diamond cubic elemental silicon, Se at a substitutional site, charge +1, spin 1/2, about Td symmetry, nucleus: Si with 4 Si at 2.36 Å, 5.83 Å from the atom with the most spin, mean of 12 alike; DFT-HSE06 (remark: the isotropic part lacks core polarization); smallest-magnitude principal value of the ²⁹Si hyperfine tensor: -12.6 MHz; ²⁹Si hyperfine parameter A_2 (principal values ordered by magnitude): -12.6 MHz; ²⁹Si A-tensor eigenvalue of greatest magnitude: -13.8 MHz